SrNpO₂(SeO₃)₂ (P1̄, No. 2)
functional: r2SCAN meta-GGA
unsigned on-site spin magnetic moment (Np, w/ SOC): 0.73 μB

Hf8C3N2 (C2/m)
functional: r2SCAN meta-GGA
shear modulus G: 106 GPa
Young's modulus: 267 GPa
Poisson ratio: 0.26
crystal density: 12.9 g/cm³
K: 183 GPa
elastic anisotropy (universal index): 0.51